Simulation summary

compound & symmetry & system & theory & result & expt. \\
\hline
MgYFe4 & F-43m, no. 216 & - & rVV10 & ΔHf -0.03 eV/atom & - \\
ordered AlP0.5As0.25Sb0.25 & I-42m, no. 121 & - & GFN1-xTB (tight binding) & elastic stiffness constant C44 37.03 GPa; Hill-averaged Poisson ratio 0.314; theoretical Vickers hardness (Hv, empirical model) 4.481 GPa; longitudinal wave velocity of the polycrystalline aggregate 5.640 km/s; polycrystalline shear wave velocity 2.940 km/s; θD from elastic constants 348.7 K & - \\
Ru3ZnSi2 & P4/mmm, no. 123 & - & DFT (r2SCAN) & computed electronic band gap 0.00 eV & - \\
InGaS2 & Pmn21 & -0.8% uniaxial strain along [010] & DFT (r2SCAN) & largest S–ligand distance in the first coordination shell 2.533 Å; mean transverse strain ε_trans 0.603 % & - \\
Sc3Hf2ZrRu6 & Immm, no. 71 & - & r²SCAN+rVV10 & computed electronic band gap 0.00 eV & - \\
ordered ZrSe0.25S0.75 & I4mm, no. 107 & - & RPA@r²SCAN & ΔHf -1.60 eV/atom & - \\
Ti3TaN & Pm-3m, no. 221 & - & hybrid DFT (HSE06) & lowest zone-center optical phonon frequency (negative if imaginary) 184.7 cm-1 & - \\
NbAu3 & P4/nmm, no. 129 & - & r²SCAN+SOC & mean density of states in a window of roughly ±0.2 eV centred on EF 0.721 states/eV per atom & - \\
HfTa3P4 & Pm-3m & - & DFT (LDA) & cell volume per atom 15.9 Å^3/atom & - \\
ZnInGaS4 & I-4 & - & DFT-PBEsol & ΔHf -0.71 eV/atom & - \\
Ta3Cu2 & I4/mmm, no. 139 & - & DFT-PBEsol & cell volume per atom 15.3 Å^3/atom & - \\
LuVO4 & P2/c, no. 13 & - & DD-r²SCANH & computed electronic band gap 3.67 eV & LuVO4 (I41/amd): band gap = 3.8 eV (single crystal) \\